Computed values

DFT (LDA) predicts that Al7GaC2O8 in Cm, No. 8 (remark: doubtful) has a hole effective mass (harmonic mean over directions) of 5.297 mₑ.
DFT-PBEsol gives NaAg2GaCl6 in R3, No. 146 (remark: doubtful) a hole effective mass (harmonic mean over directions) of 2.929 mₑ.
DFT-r2SCAN gives Zn4SiGe3N8 in P1, No. 1 a hole effective mass (harmonic mean over directions) of 0.685 mₑ, a highest Γ-point phonon frequency of the simulation cell of 850.1 1/cm and a mixing energy relative to ZnSiN2 and ZnGeN2 in the Pna21 structure of 3.945 meV per atom.
DFT-r2SCAN gives TaIrCuAl in F-43m a hole effective mass (harmonic mean over directions) of 0.787 mₑ, a Voigt–Reuss–Hill shear modulus of 40.35 GPa, an E_Hill of 114.3 GPa, an elastic modulus C11 of 236.8 GPa and an elastic modulus C12 of 220.7 GPa.
r2SCAN+SOC predicts that Li2InCl3 in Immm, No. 71 has a hole effective mass (harmonic mean over directions) of 0.754 mₑ.
mBEEF gives NaLiPdF6 in P312, No. 149 (remark: doubtful) a hole effective mass (harmonic mean over directions) of 5.734 mₑ.
r2SCAN+D3(BJ)-ATM gives titanium orthosilicate in I-4m2, No. 119 (remark: doubtful) a hole effective mass (harmonic mean over directions) of 3.475 mₑ.
DFT-PBEsol predicts that Ba5SrSSe3Te2 in Cm, No. 8 has a hole effective mass (harmonic mean over directions) of 0.439 mₑ, a Voigt–Reuss–Hill shear modulus of 21.88 GPa, an E_Hill of 55.13 GPa, a highest Γ-point phonon frequency of the simulation cell of 166.8 1/cm, a mixing energy relative to Ba6SSe3Te2 and Sr6SSe3Te2 in the C2/m structure of 2.414 meV per atom and a Poisson's ratio (Voigt–Reuss–Hill average) of 0.260.
WC predicts that GaAl4N5 in R3m has a hole effective mass (harmonic mean over directions) of 0.691 mₑ.
DFT-PBEsol predicts that PbCaF4 in P4/mmm, No. 123 has a hole effective mass (harmonic mean over directions) of 2.297 mₑ, a Voigt–Reuss–Hill shear modulus of 30.95 GPa, an E_Hill of 82.23 GPa, an elastic modulus C11 of 114.3 GPa and an elastic modulus C12 of 62.43 GPa.
PBEsol+D3(BJ) predicts that Be2Mg2STe3 in Pmm2, No. 25 has a hole effective mass (harmonic mean over directions) of 0.376 mₑ.
vdW-DF-cx gives Hf2SnZrSe8 in P3m1, No. 156 a hole effective mass (harmonic mean over directions) of 0.265 mₑ.
DFT-r2SCAN gives SrAl2S4 in I422 a hole effective mass (harmonic mean over directions) of 1.381 mₑ, a Voigt–Reuss–Hill shear modulus of 25.47 GPa, an E_Hill of 63.05 GPa, an elastic modulus C11 of 60.01 GPa and an elastic modulus C12 of 23.78 GPa.
DFT-r2SCAN gives K2Y2Se3S in Cm a hole effective mass (harmonic mean over directions) of 0.511 mₑ, a highest Γ-point phonon frequency of the simulation cell of 247.8 1/cm and a mixing energy relative to KYS2 and KYSe2 in the P-3m1 structure of 4.323 meV per atom.
DFT-r2SCAN gives CsRbK2S2 in P4mm a hole effective mass (harmonic mean over directions) of 1.831 mₑ.
PBEsol+SOC gives SrAg2Se2 in P-3m1, No. 164 (remark: doubtful: the gap is so narrow that the bands may be inverted) a hole effective mass (harmonic mean over directions) of 0.129 mₑ.
WC predicts that Rb3GaH6 in Fm-3m, No. 225 (remark: doubtful) has a hole effective mass (harmonic mean over directions) of 1.483 mₑ.
rVV10 predicts that BiAsTa2O8 in P-1, No. 2 has a hole effective mass (harmonic mean over directions) of 1.428 mₑ.
MS0 gives ordered Mg0.6Zn0.4O in R-3m, No. 166 a hole effective mass (harmonic mean over directions) of 1.117 mₑ.
BEEF-vdW predicts that Cs2SeN2 in R-3m, No. 166 has a hole effective mass (harmonic mean over directions) of 1.975 mₑ, a Voigt–Reuss–Hill shear modulus of 7.11 GPa, an E_Hill of 17.88 GPa, an elastic modulus C11 of 21.12 GPa and an elastic modulus C12 of 8.18 GPa.
DFT-HSE06 predicts that MgHgSnPbP4 in I-4 has a hole effective mass (harmonic mean over directions) of 0.157 mₑ and a mixing energy relative to MgHgSn2P4 and MgHgPb2P4 in the I-4 structure of 0.339 meV per atom.
r2SCAN+D3(BJ)-ATM gives BaBeGeO4 in Cm, No. 8 (remark: doubtful) a hole effective mass (harmonic mean over directions) of 2.156 mₑ.
DFT (LDA) predicts that As2S2Se in R-3m, No. 166 has a hole effective mass (harmonic mean over directions) of 0.557 mₑ.
revTPSS gives RbKZnO2 in I4mm, No. 107 a hole effective mass (harmonic mean over directions) of 2.245 mₑ.
DFT-PBEsol predicts that CrCdInF6 in P312 (remark: doubtful: two programs disagree under PBEsol) has a hole effective mass (harmonic mean over directions) of 2.276 mₑ and a max. atomic spin moment m_s of 2.509 Bohr magnetons.
DFT-r2SCAN predicts that LiSrAs in P4/nmm, No. 129 (remark: doubtful) has a hole effective mass (harmonic mean over directions) of 0.343 mₑ.
r2SCAN+D3(BJ) predicts that LiGaSSe in Cm has a hole effective mass (harmonic mean over directions) of 0.601 mₑ.
LMBJ gives LiTiPtAl in F-43m, No. 216 (remark: doubtful) a hole effective mass (harmonic mean over directions) of 1.187 mₑ.
r2SCAN+D3(BJ) predicts that Ir2RhP3I5Cl in Cm (remark: doubtful: the gap is so narrow that the bands may be inverted) has a hole effective mass (harmonic mean over directions) of 0.559 mₑ.
DFT (LDA) gives Li2MgSnSe2Te2 in C2 a hole effective mass (harmonic mean over directions) of 0.646 mₑ.
TASK gives NaRbBi2S4 in C2, No. 5 a hole effective mass (harmonic mean over directions) of 1.501 mₑ.
DFT-r2SCAN predicts that LiCaAs in P-6m2 (remark: doubtful) has a hole effective mass (harmonic mean over directions) of 0.745 mₑ.